1. InSb (F-43m) with Zn on 6.25% of the In sites (9.0×10²⁰ cm⁻³), periodic array of neutral dopants, at the undoped r2SCAN+rVV10 lattice, no spin-orbit coupling: LAK on r2SCAN geometries (remark: not checked against measurements) distance of the Fermi level below the top of the valence band when as many holes are added to the undoped host's rigid bands 0.305 eV, g(E$_F$) of the undoped host in the rigid-band model at equal hole concentration 4.9e+21 per eV per cm³
2. Mg-Zr co-doped h-BN-like AlN (16.7% Mg, 16.7% Zr of cation sites), constrained to be planar, clamped to the wurtzite phase's (0001) plane at 0% biaxial strain, one quasi-random Al32Mg8Zr8N48 cell: r2SCAN+rVV10 (remark: the same calculation in HSE06 missed its lab check) calculated band gap (counting any defect levels) 0.98 eV
3. gaseous ZnCl2(thf), name: dichloro(tetrahydrofuran)zinc: binary-encounter-Bethe (BEB) theory on G0W0 levels//ωB97X-D3(BJ) (remark: this method missed its lab check) maximum total electron-impact ionization cross section 21.2 Å²
4. ordered Hf$_{0.5}$Zr$_{0.5}$O$_2$ (Pc), interstitial N, net spin 0 μB at charge +3 and 1 μB at charge +2, in a metastable form at charge +3: DD-r2SCAN (remark: the host also self-traps holes; such barriers missed their lab check, and real ones can be far lower) classical activation energy for hole capture at charge +2, from the CC diagram 0.00 eV, Marcus activation energy for hole capture by the defect in charge state +2 0.00 eV
5. an NbOI2-type monolayer of HfOI2, relaxed from a polar start: DFT (PBEsol) (remark: not checked against measurements; it has no polar well) lattice parameter along the metal-oxygen chain axis 3.957 Å, lattice constant along the halide-bridged axis 8.102 Å, distance between the top and bottom atomic planes 4.14 Å, metal dimerisation, long minus short metal-metal distance across the halogen bridges 0.000 Å
6. wurtzite AlN (P6$_3$mc), Y-Zn pair (Y$_{Al}$–Zn$_{Al}$), charge -1, atom: N with 2 Al at 1.82 Å, 1 Zn at 2.01 Å and 1 Y at 2.15 Å, 2.0 Å from the defect: PBEsol ΔSCF on r2SCAN geometries (remark: such values missed their lab check) E$_B$(N 1s) − E$_B$(N 1s, perfect crystal) -1.33 eV
7. bare (111)-oriented Ir, band of the skeletal bend at C bonded to three C and Pt (mixed with the rock of CH2 bonded to C and Ir; the 3rd highest in wavenumber of 3 such; one mode per cell) at the reacting site after the step Pt(MeCp)Me3 → C9H15Pt* + H* (Pt(MeCp)Me3 dissociates at a C-H bond of the ring's methyl), 1.0 nm² cell: r2SCAN+rVV10 (remark: not checked against measurements; the product may have lower forms) integrated IR absorption intensity per cell, polarised along the surface normal 0.0 km/mol
8. Al(CH$_3$)$_2$ on Al/Rh-terminated RhAl(110) with 5.9 preadsorbed Cl atoms/nm², 1.01 nm² cell: RPBE//rev-vdW-DF2 (remark: the same calculation in rev-vdW-DF2 missed its lab check on clean surfaces) formation energy relative to Al(s), CH$_4$(g) and H$_2$(g) 0.90 eV, ΔE$_{ads}$ relative to the clean surface (positive = weaker adsorption) 0.28 eV
9. 2H-MoS$_2$ (P6$_3$/mmc), C-Re pair (C$_{S}$–Re$_{Mo}$), 2H polytype, at the measured lattice, charge -1, Cs symmetry, local vibrational mode: the 2nd highest of 3: r2SCAN meta-GGA harmonic frequency 600 1/cm, harmonic wavenumber ν̃ with the defect's carbon-12 atom replaced by carbon-13 578 1/cm
10. amorphous mixed oxide of indium, gallium and zinc in the atomic proportions 5:1:3, 11 O atoms (those within 4 Å of the defect) at interstitial H (charge -1; as H on metal; nearest metals Zn at 1.7 Å, In at 1.9 Å, Zn at 2.5 Å, Ga at 2.9 Å and In at 3.2 Å): r2SCAN meta-GGA (remark: not checked against measurements; a learned potential made the glass; usually not the lowest form at this charge; without the cell's charged background, about 0.2 eV higher per unit of positive charge) mean O 1s ΔBE (initial state, same atoms, defective minus defect-free) -0.15 eV
11. bixbyite In$_2$O$_3$ (Ia-3), N-vacancy pair (N$_{O}$–V$_{In}$), charge +1, spin 1/2, on the In site with 6 O at a mean 2.19 Å, about C1 symmetry, nucleus: In with 6 O at 2.11 to 2.39 Å, 3.55 Å from the atom with the most spin: HSE06 hybrid DFT (remark: this charge is never the stable one) ¹¹⁵In nuclear quadrupole coupling constant 269 MHz, η$_Q$ 0.36, atomic spin population (Voronoi partitioning) 0.002 electrons, l = 0 projected spin population in the atom's PAW sphere 0.001 electrons, PAW-sphere p spin population of the atom 0.001 electrons
12. interstitial O atom near the interface of a SiO$_2$ layer on Si(001), 0.4 Å into the Si from interface 1, bonded to 2 Si at charge +2, bonded to 2 Si at charge -2: HSE06 hybrid DFT (remark: one site in one model; the defect moves or rebonds away from this site; its depth differs with its charge; this method missed its lab check) 29Si isotropic hyperfine interaction at the main spin-bearing atom, charge state +1 -405.2 MHz
13. HfO2 (Pca21), C on O's site, on the O site with 4 Hf neighbours at a mean 2.18 Å, net spin 0 μB at charge +6 and 1 μB at charge +5, in a metastable form at charge +6: r2SCAN meta-GGA (remark: it has rearranged away from the named sites; one charge is never the lowest (negative U); an unsure charge correction; a lower structure may be missing; such energies were too low in their lab check) photon energy of vertical emission on electron capture at charge +6, if radiative 1.91 eV, vertical photoionization energy for hole emission from charge state +6 3.03 eV
14. amorphous In-Zn mixed oxide with a molar In-to-Zn ratio of 1:3, O atom (bonded to 1 In and 3 Zn; 2.93 Å from the defect) at an O vacancy (charge +2; the missing O was bonded to 1 In and 3 Zn; nearest metals Zn at 2.4 Å, In at 2.4 Å, Zn at 2.5 Å, Zn at 2.7 Å and Zn at 2.9 Å): LAK on r2SCAN geometries (remark: such values missed their lab check; a learned potential made the glass) oxygen-17 quadrupolar coupling C_Q -2.91 MHz
15. single W adatom at a close-packed step of Au(100): r2SCAN+rVV10 (remark: this method missed its lab check on barriers; the adatom is metastable, as it's lower once it enters or rearranges the surface) E$_a$ for hopping along the step foot 0.700 eV
16. amorphous mixed oxide of indium, gallium and zinc in the atomic proportions 2:1:2, O atom (bonded to 1 In and 3 Zn at 1.91 to 2.32 Å), defect-free, quenched sample 7: r2SCAN meta-GGA (remark: such values missed their lab check; a learned potential made the glass) oxygen-17 quadrupolar coupling C_Q 1.02 MHz, asymmetry parameter η of the electric field gradient tensor 0.19
17. ordered GeSe$_{0.75}$S$_{0.25}$ (P-1), Sb-for-S substitution, an ordered alloy, with the pure elements as reservoirs: r2SCAN+rVV10 with HSE06 band edges (remark: not checked against measurements) E$_{form}$ (E$_F$ at midgap) 1.42 eV, equilibrium charge state for a mid-gap Fermi level -1 e
18. a 5-layer stack of InSe in AbbA BccB CaaC AbbA CaaC stacking, sites lettered from the bottom, anions in capitals: r2SCAN+rVV10 (remark: not checked against measurements) binding energy per pair of adjacent layers 14.89 meV/Å², electrostatic potential jump from the vacuum below to the vacuum above -0.8 mV, out-of-plane 2D polarisation (positive upwards) -0.007 pC/m
19. clean rutile GeO$_2$ (110) surface, ordered monolayer of the amine C12H27N (R-NH2 → RNH2*, R = dodecyl): BEEF-vdW on rev-vdW-DF2 geometries (remark: this kind of calculation missed its lab check; sensitive to the slab's thickness; at one density or more, not every molecule is bonded to the surface) grafting density σ with minimum energy per molecule (σ = 2.8, 3.74 or 4.2) 2.80 molecules/nm²
20. first transition state in the aqueous cleavage of the Si-O bond of SiF3-OSn(OH)3 (a cluster model of a silicate of Sn) by F⁻, 3 further explicit waters, etchant at 1 mol/L, associative path; at this point: Si-F forms: B3LYP-D4/C-PCM Si–O distance to the leaving group 1.579 Å, imaginary frequency magnitude 163 1/cm, internuclear distance of the nascent Si–F bond 2.293 Å, angle between the incoming and leaving groups at the reaction center 85 °
21. CuAl$_2$ (I4/mcm), C16 structure, in tension along [100], other stresses relaxed: r2SCAN meta-GGA energy relative to the unstrained structure at 1% tensile strain 0.8 meV atom⁻¹, energy relative to the unstrained structure at 2.5% tensile strain 4.7 meV atom⁻¹, energy relative to the unstrained structure at 5% tensile strain 17.1 meV atom⁻¹, energy relative to the unstrained structure at 7.5% tensile strain 37.1 meV atom⁻¹, energy relative to the unstrained structure at 8.1% tensile strain 43.1 meV atom⁻¹, energy relative to the unstrained structure at 8.8% tensile strain 49.3 meV atom⁻¹
22. (111) surface of TiN with a full NH overlayer where the next nitrogen layer would lie, I atom (in I3Ti; bonded to Ti; accepting an H bond from N; one of 3 alike) of the adsorbed product of the step N-H* + TiI4 → N-TiI3* + HI, coverage 1.08 per nm²: r2SCAN ΔSCF on r2SCAN+rVV10 geometries (remark: not checked against measurements; an idealized termination; the product may have lower forms) core-level I 3d5/2 binding-energy shift (relative to I bonded to Ti in gaseous titanium tetraiodide, after adding the adsorbate-free surface's work function) -5.16 eV, initial-state part of the I 3d5/2 shift (relative to I bonded to Ti in gaseous titanium tetraiodide, after adding the adsorbate-free surface's work function) -3.50 eV, final-state (screening) part of the I 3d5/2 shift (relative to I bonded to Ti in gaseous titanium tetraiodide, after adding the adsorbate-free surface's work function) -1.66 eV
23. amorphous InGaZnO4 with 6.9 OH per nm², C atom (in C12H29N3Ta; bonded to 3 H and C; one of 7 alike) of the adsorbed product of the step O-H* + Ta(NtBu)(NEt2)3 → O-Ta(NtBu)(NEt2)2* + HNEt2, coverage 0.86 per nm²: r2SCAN on r2SCAN+rVV10 geometries (remark: one small patch, and a learned potential made the glass; the surface is metastable, as it has a lower form; the product may have lower forms) initial-state Bader charge of C (no core hole) 0.02 e, Bader charge of C with the core hole (hole charge included) -1.09 e, Bader electrons gained by the adsorbate upon core-hole creation (overestimates the charge transfer) 0.12, difference between the highest and lowest initial-state C 1s shifts of like atoms 0.58 eV
24. thermal ALD of ZrSi2 on Si-terminated ZrSi2(021) (axes c < a < b) from ZrCl4, then SiCl4, then H2, doses: 10 Pa for 2 s then 100 Pa for 10 s then 100 Pa for 10 s, with 5 s purges: a mean-field microkinetic model on r2SCAN+rVV10//rev-vdW-DF2 (worse than guessing on published processes) (remark: this model missed its lab check; some by-products' volatility is assumed; no growth of ZrSi2; that may be false, as this functional puts deposition too far uphill) net growth per cycle of silicon at a deposition temperature of 100 °C 0.00 atoms/nm², net growth per cycle of zirconium at a deposition temperature of 100 °C 0.00 atoms/nm², net growth per cycle of silicon at a deposition temperature of 200 °C 0.00 atoms/nm², net growth per cycle of zirconium at a deposition temperature of 200 °C 0.00 atoms/nm², net growth per cycle of silicon at a deposition temperature of 300 °C 0.00 atoms/nm², net growth per cycle of zirconium at a deposition temperature of 300 °C 0.00 atoms/nm²
25. amorphous mixed oxide of indium, gallium and zinc in the atomic proportions 3:1:1, O atom (bonded to 2 In and 1 Ga; 2.81 Å from the defect) at an O vacancy with one H 2.8 Å away (charge -1; as H on metal; the missing O was bonded to 3 In; the metals nearest to the vacant site are In at 1.6 Å, In at 1.8 Å, In at 2.3 Å, In at 3.2 Å and Ga at 3.6 Å): r2SCAN meta-GGA (remark: such values missed their lab check; a learned potential made the glass; it may ionize in a larger cell; metals trap two of the electrons, and in HSE06 such forms are almost never as stable as charge +1) oxygen-17 quadrupolar coupling C_Q 4.00 MHz, asymmetry parameter η of the electric field gradient tensor 0.79
26. amorphous Ga$_2$O$_3$, O atom (bonded to 3 Ga; 3.00 Å from the defect) at interstitial H (charge +1; as a hydroxyl; nearest metals Ga at 2.4 Å, Ga at 2.4 Å, Ga at 2.8 Å, Ga at 3.0 Å and Ga at 3.3 Å): r2SCAN meta-GGA (remark: not checked against measurements; a learned potential made the glass; without the cell's charged background, about 0.2 eV higher per unit of positive charge; with the core hole its sign may differ) initial-state contribution to the O 1s binding energy shift from the average over O atoms in the defect-free film 1.07 eV, initial-state oxygen 1s core-electron binding energy minus that of the same atom without the defect 0.61 eV
27. wurtzite BeO (P63mc), B on Be's site next to a vacancy of Be, charge -1, Cs symmetry: RPBE at r2SCAN's lattice d$_{min}$(B–O) at the defect 1.424 Å
28. surface-hydroxylated α-Al$_2$O$_3$(0001) with bridge-bonded OH at an areal density of 15.3 nm⁻², band of the O-H stretch of hydrogen-bonded OH bonded to two Al (the 3rd highest in wavenumber of 4 such; one mode per cell) at the reacting site after the step O-H* + (O)2HfCl2* → (O)3HfCl* + HCl (earlier: HfCl4 binds at O-H and loses Cl as HCl, then the grafted group loses Cl as HCl to another O-H), 1.4 nm² cell: DFT (PBEsol) (remark: the product may have lower forms) avg. bond length (stretching bonds) 0.978 Å
29. tetragonal P42/nmc Hf$_{0.5}$Zr$_{0.5}$O$_2$ co-doped with La on 6.25% of cation sites and H on 3.12% of anion sites, stress-free, one quasi-random Hf15Zr15La2O62H2 cell: HSE06 on r2SCAN+rVV10 geometries (remark: not checked against measurements) calculated band gap (counting any defect levels) 5.50 eV
30. the gas-phase dissociative electron attachment e⁻ + Sc(NEtMe)2(OH) → Sc(NEtMe)2⁻ + OH: B2GP-PLYP-D3(BJ)//ωB97X-D3(BJ) (remark: not checked against measurements) thermochemical threshold at 0 K 5.03 eV
31. amorphous In-Ga-Zn oxide (In:Ga:Zn = 2:3:1), O atom (bonded to 2 In and 1 Ga; to 2 In, 1 Ga and 1 Zn without the defect; 2.84 Å from the defect) at an O vacancy holding one H (charge -1; as H on metal; the missing O was bonded to 2 In, 1 Ga and 1 Zn; nearest metals In at 1.7 Å, Zn at 2.2 Å, Ga at 2.3 Å, In at 3.1 Å and Ga at 3.4 Å): r2SCAN meta-GGA (remark: such values missed their lab check; a learned potential made the glass; it may ionize in a larger cell; metals trap two of the electrons, and in HSE06 such forms are almost never as stable as charge +1) oxygen-17 quadrupolar coupling C_Q 5.79 MHz, asymmetry parameter η of the electric field gradient tensor 0.24
32. bare tetragonal SrTiO3(001), SrO-ended, ordered monolayer of the amine C18H39N (R-NH2 → RNH2*, R = octadecyl), 4.95 molecules per nm², 3 per cell: BEEF-vdW on rev-vdW-DF2 geometries (remark: this kind of calculation missed its lab check; such changes were mostly too negative) work function change upon coating (vacuum level shift, no band bending) -0.54 eV